## barium calcium carbonate (BaCa(CO3)2) (P21/m), (1 0 0) face, terminated by 3 O, with Ca beneath
DFT-r2SCAN results
filled surface states above valence top: 0.24 eV
empty surface states below conduction bottom: 0.21 eV
tensile surface stress averaged over directions: 0.5 N/m